Computed values

| Formula | Space group | System | Functional | Remark | Result |
|---|---|---|---|---|---|
| methylated a-SiO2 (SiOCH model) with 2.8 Si-CH3 and 1.4 OH per nm² | - | reaction Ru(acac)2(CO)2 → Ru(acac)2(CO)* + CO (Ru(acac)2(CO)2 = bis(acetylacetonato)dicarbonylruthenium) at a full inhibitor layer of (dimethylamino)trimethylsilane (bound by SiMe3(NMe2) + H* → SiC3H9* + C2H7N; 0.7 per nm²), supercell area 1.45 nm², p_gas = 10 Pa | transition-state theory on optB88-vdW//r2SCAN+rVV10 | not checked against measurements; one patch of a glass that a learned potential made; the slab may have a lower form; with estimated vibrations | log10[k(250 °C)/s⁻¹] for the adsorbed precursor state reacting -8.5 |
| Ru(0001)-(1×1)-H with H in all fcc hollows | - | C atom (in C10H31N5Ta, which has no bond to the surface; bonded to 3 H and N; one of 10 alike) of reacted Ta(NMe2)5 (turned into C10H31N5Ta (with H from the slab, with no bond to the surface)), at a coverage of 0.99/nm² | PBEsol ΔSCF on r2SCAN+rVV10 geometries | its lab check passed, but had no case like this; other products may be lower; the hole is probably overscreened in this small cell; a charge-transfer final state, so the main line may lie higher | EB(C 1s) (EF = 0, calibrated to one experimental line) 286.52 eV |
| α-Al2O3 | #167 | interstitial hydrogen atom (H_i), charge 0, spin 1/2, about S6 symmetry, nucleus: Al with 6 O at 1.85 to 1.97 Å, 3.66 Å from the atom with the most spin, mean of 6 alike | HSE | this charge is never the stable one | e²qQ/h of ²⁷Al 2.18 MHz; electric field gradient asymmetry parameter 0.50; site spin magnetisation (Voronoi-cell integration) 0.002 electrons; integrated s spin density inside the atomic PAW sphere 0.001 electrons; PAW-sphere p spin population of the atom 0.001 electrons |
| Cu | #225 | Mo-B pair (Mo on Cu's site and interstitial B), 108-site supercell, pair separation 2.01 Å, 4 common host neighbors, B coordinated by 5 Cu | r²SCAN | - | relaxation volume change ΔV_rel on pairing 1.0 Å^3; greatest distance moved by a host atom 0.24 Å; net Bader charge of molybdenum 0.58 e; nearest Mo–Cu separation 2.54 Å; off-center displacement of Mo 0.12 Å; net Bader charge of boron -0.36 e |
| Si(001)-(2×1) with H on the surrounding sites and one As atom in the nearest non-bonded equivalent top-layer site | - | reaction SiH2Cl2(g) → SiH2Cl* + Cl* (dissociative adsorption) at the two atoms of one dimer (bare Si and bare Si), no H on As, 2.36 nm² surface cell | r2SCAN+rVV10 | not checked against measurements | pre-reaction adsorption energy, negative when bound -0.41 eV; reaction energy from separated reactants to product -2.42 eV |
| gas-phase reaction W(C2H4)(CO)5 → W(CO)5 + C2H4 | - | - | r2SCAN-D4//PBE0-D3(BJ) | this method missed its lab check | reaction enthalpy for bond cleavage at 298 K 138.6 kJ mol⁻¹ |
| gas-phase bond fission of NbOBr3 yielding NbOBr2 + Br | - | - | r2SCAN-D4//ωB97X-D3(BJ) | not checked against measurements | ΔE_diss(0 K) 3.96 eV |
| gas-phase reaction [Ti(OMe)4]2 → 2 Ti(OMe)4 | - | - | a collision-limit estimate on ωB97M-V//PBE0-D3(BJ) | not checked against measurements | log10 of the upper limit to the high-pressure-limit rate constant (s⁻¹) at 200 °C 9.6; log10 of the upper limit to the high-pressure-limit rate constant (s⁻¹) at 300 °C 11.3; log10 of the upper limit to the high-pressure-limit rate constant (s⁻¹) at 400 °C 12.5 |
| isolated neutral Sb–Ta atom pair | - | lowest electronic state found, relative to the separated-atom limit | scalar-relativistic LDA | not checked against measurements; lacks spin-orbit coupling, which matters here | energy relative to the separated atoms at R = 1.1 Å 182.1 eV; energy relative to the separated atoms at R = 1.2 Å 119.0 eV; energy relative to the separated atoms at R = 1.3 Å 77.67 eV; energy relative to the separated atoms at R = 1.4 Å 50.39 eV; energy relative to the separated atoms at R = 1.5 Å 32.53 eV; energy relative to the separated atoms at R = 1.6 Å 20.63 eV |
| aqueous TiF3-OTi(OH)3 + F⁻ reaction (Ti–O cleavage, TiO2 cluster model) | - | 1 M etchant, 3 more waters treated explicitly, bond from the metal to the incoming group forms first | B3LYP-D4/C-PCM | this method missed its lab check; the metal has fewer neighbors than in many solids, so may react far more easily than its film; the metal may hold too few waters; ωB97M-V's barriers on metals are below measured ones; forms with a further bridge, which can be much lower, were left out | free-energy increase ΔG at 25 °C between the two states identified by ωB97M-V as setting the barrier 45.7 kJ mol⁻¹ |
| O at the Σ9 (221)[1-10] symmetric tilt grain boundary in bcc Mo | - | one solute atom per 0.89 nm² | GGA-PBEsol | the same calculation in r2SCAN missed its lab check | solute binding energy at the most stable site relative to an interstitial site in bulk Mo, negative if bound -2.80 eV |
| reaction Rh(acac)(cod)* → Rh(cyclo[CH2CH2CHCHCH2CHCHCH])(acac)* + H* on Rh(111) precovered with 1.3 acac per nm² | - | 1.57 nm² cell, acac: acetylacetonate, cod: 1,5-cyclooctadiene | harmonic transition-state theory on r2SCAN+rVV10//rev-vdW-DF2 | the same calculation in rev-vdW-DF2 missed its lab check on clean surfaces' barriers; any barrier to entering the layer is left out; the slab's lower magnetic state isn't used; may be too fast, as any rise to the separated fragments isn't counted | log₁₀ of the reaction probability per gas-surface collision at 300 °C, without blocking by the layer 0.0 |
| gaseous RhOCl2 | - | name: dichlorooxorhodium | ωB97M-V//ωB97X-D3(BJ) | a ground state's spin is unsure | positive-ion energy change on relaxing from the neutral's geometry -0.09 eV |
| Ta/W(110), single adatom at a close-packed step | - | - | transition-state theory on PBEsol with r2SCAN+rVV10's prefactor | the same calculation in r2SCAN+rVV10 missed its lab check on barriers; the prefactor is assumed, and may be tenfold off | step-edge exchange rate per path for adatom descent at 25 °C 1.3e-10 s⁻¹; step-edge exchange rate per path for adatom descent at 100 °C 3.6e-06 s⁻¹; step-edge exchange rate per path for adatom descent at 250 °C 0.40 s⁻¹; step-edge exchange rate per path for adatom descent at 400 °C 250 s⁻¹ |
| gas-phase bond fission of GaH(OH2) yielding Ga(OH2) + H | - | - | PBE0-D3(BJ)//ωB97X-D3(BJ) | not checked against measurements | ΔE_diss(0 K) 2.74 eV |
| short-circuited metal-insulator-metal stack (metal: Ni(111), insulator: wurtzite Al0.75Sc0.25N(0001)) | - | monodomain layer 8 cation planes thick, lower-fraction cation ordered into zigzag chains, abrupt junctions, fcc Ni strained to be commensurate with the layer, plane index rising toward the interface P points to | r2SCAN+rVV10 | not checked against measurements | N(EF) in cation plane 1 0.012 per eV per cation; N(EF) in cation plane 2 0.0015 per eV per cation; N(EF) in cation plane 3 0.00016 per eV per cation; N(EF) in cation plane 4 4.1e-05 per eV per cation; N(EF) in cation plane 5 0.00013 per eV per cation; N(EF) in cation plane 6 0.00068 per eV per cation |